- H-Si(111) surface with each top Si atom singly terminated, etch step (*Si)SiH2Cl → *SiCl + SiH2(g) (SiH2 leaving), lateral cell size: 1.15 nm²: r2SCAN+rVV10 change in outward dipole moment per cell after the reaction step and removal of any gaseous product, relative to the surface before the step -0.03 e Å